Computed values

a-InGaZnO$_{4}$ at a low density of 4.75 g/cm³, Zn atom (bonded to 4 O at 1.91 to 2.03 Å), pristine structure from quench run 7; r2SCAN with semicore states (remark: such values missed their lab check; a learned potential made the glass); quadrupole coupling C_Q of ⁶⁷Zn 31.6 MHz
clean (0001) facet of Ru, bis(ethylcyclopentadienyl)ruthenium adsorbed on a full inhibitor layer of chlorotrimethylsilane (bound by SiMe3Cl → SiC3H8Cl* + ½ H2; 1.9 per nm²), less one molecule per cell,, 1.57 nm² surface unit cell, gas-phase pressure of 10 Pa; transition-state theory on optB88-vdW//r2SCAN+rVV10 (remark: not checked against measurements; the inhibitors move aside, over an unknown barrier; the reference layer relaxed to a lower form; with estimated vibrations); log10 of the equilibrium fractional coverage by the intact molecule, ignoring reactions (250 °C) 0.0
surface reaction SiF$_{2}$CH$_{3}$(a) → SiFCH$_{3}$(a) + F(a) on the Si termination of hexagonal MoSi$_{2}$(10$\bar{1}$1); rev-vdW-DF2 (remark: this method missed its lab check; no saddle was found on the path; the top lies below the separated reactants or products); energy of the proposed path's top above the adsorbed reactant -0.04 eV
hydrogen transfer from adsorbed CH$_{2}$CH to the N-terminated ε-TaN(10$\bar{1}$1) surface to form adsorbed CH$_{2}$C; optB88-vdW//rev-vdW-DF2 (remark: not checked against measurements); reaction energy (each species adsorbed separately) -0.46 eV
anatase TiO2 with 4 interstitial H and 1 Ti vacancy in 8 formula units, lowest-energy configuration found, zero stress, space group P1, axes of the ideal anatase cell with a ≤ b; PBEsol on r2SCAN+rVV10 geometries (remark: not checked against measurements); mean Born effective charge of H along a 0.83 e; mean Born effective charge of H along b 0.72 e; mean Born effective charge of H along c 0.52 e
α-quartz SiO2 (P3221), Al on Si's site next to F on O's site, charge +1, spin 1/2, about C1 symmetry, nucleus: O with 1 Si at 1.65 Å and 1 Al at 1.72 Å, with the most spin; PBEsol on HSE06 geometries (remark: HSE06, which gave the structure, may spread the hole too far; the sign means little, as η is near 1); quadrupole coupling eQVzz/h of ¹⁷O 4.80 MHz
In-Ga-O in the amorphous phase (In:Ga at. ratio 1:1), Ga atom (bonded to 4 O; 3.50 Å from the defect) at an O vacancy holding two H (charge +2; as one H on metal and a hydroxyl; the missing O was bonded to 2 In and 1 Ga; nearest metals Ga at 1.9 Å, In at 2.3 Å, In at 2.3 Å, Ga at 3.6 Å and In at 3.7 Å); r2SCAN meta-GGA (remark: such values missed their lab check; a learned potential made the glass); quadrupole coupling C_Q of ⁷¹Ga -19.0 MHz; field-gradient asymmetry η 0.36
orthorhombic (Pca2_1) Hf$_{0.5}$Zr$_{0.5}$O$_{2}$(001) ferroelectric capacitor with Ti-terminated TiN(111) electrodes at zero bias, 8 cation planes thick, ordered alloy, rock-salt TiN strained to fit the film, abrupt single-domain model, polarization counted from cubic fluorite, with 1/6 O added for each outermost cation at its top interface, at the bottom electrode; RPBE on r2SCAN+rVV10 geometries (remark: the same calculation in r2SCAN+rVV10 missed its lab check; sensitive to spin; includes any change in the interface's bonding); change in the electron barrier on polarization switching (pointing away from the electrode minus toward it) 0.30 eV
I on S's site in free-standing monolayer 1T-HfS2; HSE06 hybrid DFT (remark: a carrier spreads over the cell; such sites, shapes and spins missed their lab check); net spin moment (charge 0) 1 μB; distance from the I atom to its nearest neighbour, Hf (charge 0) 3.04 Å; Bader charge of the I atom (charge 0) -0.56 e
wurtzite GaN (P63mc), Ca on Ga's site next to Li on Ga's site, charge -2, Cs symmetry, local vibrational mode: the 2nd highest of 5 found about its light atoms, mainly a stretch of N-Li, in a phonon gap; r2SCAN meta-GGA (remark: its lab check passed, but had no case like this; the defect has a further local mode, which wasn't calculated; further local modes may be missing); harmonic wavenumber 476 cm-1; harmonic wavenumber (⁶Li in place of ⁷Li at the defect's Li) 489 cm-1; harmonic wavenumber (¹⁵N in place of ¹⁴N at an N 2.04 Å from the defect's Li) 469 cm-1
2H-tungsten(IV) selenide, O-H pair (O$_\text{Se}$–H$_\text{i}$), 2H polytype, at the measured lattice, charge +1, atom: W with 1 O at 2.19 Å and 5 Se at 2.51 to 2.53 Å, 2.2 Å from the defect; HSE06 ΔSCF on r2SCAN geometries (remark: such values missed their lab check, which had only other elements); core-level W 4f binding-energy shift (relative to the perfect crystal) 0.70 eV
amorphous Si3N4 with 4.3 NH2 and 4.3 NH per nm², carrying the product of N-H* + Mo(NtBu)2(NMe2)2 → N-Mo(NtBu)2(NMe2)* + HNMe2, reaction Mo(NtBu)2(NMe2)* + H2 → MoH(NtBu)(NHtBu)(NMe2)*, 2.33 nm² surface unit cell, gas-phase pressure of 10 Pa; transition-state theory on ωB97M-V//r2SCAN+rVV10 (remark: not checked against measurements; its edge-sharing tetrahedra may be unusually reactive; one patch of a glass that a learned potential made; the slab has a lower form; with estimated vibrations); log10 of the rate constant of the reaction from the adsorbed state in s⁻¹ (250 °C) -2.9